First-principles data

Calculations on alpha-aluminum orthophosphate with G0W0 with the Bethe-Salpeter equation (from r2SCAN) yield a theoretical optical gap by G0W0 and the Bethe-Salpeter equation of 8.59 eV, an energy of the lowest direct exciton by G0W0 and the Bethe-Salpeter equation of 8.68 eV and a theoretical binding energy of the exciton that the optical gap counts of 1.12 eV. In experiments on AlPO4 (phase not stated), the optical gap is 8.1 eV.
With r2SCAN+rVV10, we obtain for NaCdSb (Pnma) a density of 5.39 g/cm³, an energy above competing phases of 10 meV/atom and a cohesive energy of 2.18 eV/atom.